First-principles data

sandwich of non-crystalline HfO2 between tungsten (110) slabs enriched in oxygen by 6.2 atoms per nm², W atom (bonded to 1 O at 2.05 Å and 6 W at 2.51 to 3.00 Å; 0.4 Å into the electrode from the electrode's outer plane) in a stack
functional: LAK ΔSCF on r²SCAN geometries
remark: atoms' shifts narrowly missed their lab check; one small model of the interface; the stack has a lower, rebuilt form
BE(W 4f7/2) from the Fermi level after calibration against a single measured line: 30.75 eV
W 4f BE shift vs. the electrode-interior average: -0.41 eV

a-InGaZnO (In:Ga:Zn = 1:2:1), O atom (neighbours Ga at 1.83 Å (which has 4 O), In at 2.06 Å (5 O), Zn at 2.19 Å (5 O)), melt-quench model no. 2, without defects, 1 eV smearing, energy calibration from the experimental ZnO peak position
functional: r²SCAN with half a core hole
remark: such values missed their lab check; a learned potential made the glass
E_onset (O K-edge, σ = 0.25 Mb): 531.18 eV
O K-edge XAS centroid (528–548 eV): 538.56 eV
O K-edge XAS peak position (1st of 4 peaks): 533.3 eV
E_peak (O K-edge XAS, 2nd of 4 peaks): 536.2 eV
hν at O K-edge XAS peak 3 of 4: 538.5 eV
position of the 4th of 4 absorption peaks at the O K edge: 541.9 eV